## Cs2I6LiSb (space group Fm-3m), under biaxial strain of -0.75% in the (001) plane
DFT (r2SCAN) results
volume per atom: 42.9 Å3/atom

## GeN4Si2 (space group Cc)
DFT (PBEsol) results
remark: doubtful
harmonic average of the effective mass of holes over crystal directions: 1.361 m0

## AuIrMo6 (space group Pm-3), under biaxial strain of +1% in the (110) plane
DFT (PBE) results
volume per atom: 16.0 Å3/atom

## O4SiTi (space group P-3m1), external pressure of 8 GPa
DFT (PBE) results
harmonic average of the effective mass of holes over crystal directions: 1.107 m0